| formula | system | functional | remark | isotropic ¹¹⁹Sn hyperfine coupling constant A_iso [MHz] | ¹¹⁹Sn dipolar hyperfine coupling T (A∥ = a_iso + 2T) [MHz] |
|---|---|---|---|---|---|
| tetragonal rutile tin(IV) oxide | pair made of a Nb atom occupying a Sn lattice site and a Ga atom occupying a Sn lattice site, charge +1, spin 1/2, about Cs symmetry, nucleus: Sn with 6 O at 2.05 to 2.09 Å, 4.72 Å from the atom with the most spin, mean of 2 alike | r2SCAN on HSE06 geometries | the isotropic part lacks core polarization | 37.6 | -0.71 |